First-principles data

Q: What does HSE06-D3(BJ)//r2SCAN+rVV10 give for the reaction [C6H6N]* + GaCl3 → Cl* + [C6H6N]GaCl2 at a full inhibitor layer of aniline (bound by aniline + OH* → C6H6N* + H2O; 4.2 per nm²), less one molecule per cell, on amorphous HfO$_2$ surface with an OH density of 6.7 nm⁻² (1.19 nm² cell) (remark: not checked against measurements; one patch of a glass that a learned potential made)?
A: The reaction energy (from the separated reactants to the separated products) is 0.06 eV.